Calculated properties

PBEsol run on Zn5CdO6 [No. 146] finished: volume = 12.5 Å³ per atom
PBEsol run on La4O4SSe [No. 10], +3.6% (001) biaxial strain, out-of-plane dimension fixed finished: mean distance to the nearest neighbour = 2.555 Å, shortest distance from Se to its first shell of neighbours = 3.127 Å, longest distance from Se to its first shell of neighbours = 3.187 Å
PBEsol run on AuInCu6S4 [No. 148] (remark: doubtful) finished: density of states within about 0.4 eV of the Fermi level = 0.225 states/eV per atom
MACE-MPA-0 (machine-learned potential) run on RhRu [No. 12] finished: volume = 14.1 Å³ per atom
MACE-MPA-0 (machine-learned potential) run on fluorite-type Sn2Pt finished: lowest optical phonon at the zone centre (negative if imaginary) = 108.9 cm⁻¹
PBE+D3(BJ) run on Ta2Hf3S2Se8 [No. 8], +2% equibiaxial strain in (010) finished: density of states within about 0.4 eV of the Fermi level = 0.315 states/eV per atom, energy relative to the unstrained cell = 4.868 meV/atom, mean in-plane stress, positive in tension = 1.726 GPa
PBE run on Mg2GeZnO4 [No. 38] finished: volume = 13.9 Å³ per atom
PET-MAD-S 1.6 (machine-learned potential) run on Sc4CdZnSe8 [No. 5] finished: volume = 28.9 Å³ per atom